{"formula": "Rb2SiH6", "sg": "Fm-3m", "xc": "OFR2", "calculated band gap [eV]": 2.37}
{"formula": "orthorhombic CdHgS2", "sg": "Pmc2_1", "xc": "r2SCAN+D3(BJ)-ATM", "remark": "doubtful", "average high-frequency dielectric constant": 7.031, "zero-frequency electronic refractive index (directional average)": 2.652}
{"formula": "monoclinic Sr2CaZn2P4", "sg": "C2/m", "xc": "r2SCAN50", "remark": "doubtful", "calculated band gap [eV]": 2.66}
{"formula": "tetragonal Pt2CoAl3", "sg": "P4/mmm", "case": "+1.5% [110] uniaxial strain", "xc": "vdW-DF3-opt1", "remark": "without LO-TO splitting", "top zone-centre optical mode [1/cm]": 344}
{"formula": "CuAl3As2Se2", "sg": "P-4m2", "xc": "r2SCAN+D3(BJ)-ATM", "remark": "doubtful", "electron band mass [m₀]": 0.44}
{"formula": "orthorhombic InSbO4 (indium antimonate)", "sg": "Cmcm", "xc": "HSE06", "ΔHf [eV atom⁻¹]": -1.30}
{"formula": "CsRbH2S2", "sg": "Pm", "xc": "r²SCAN", "remark": "doubtful", "directionally averaged hole effective mass (harmonic mean) [m₀]": 1.245}
{"formula": "monoclinic KZrPO5", "sg": "C2/c", "xc": "r²SCAN", "V/N [Å^3/atom]": 13.7}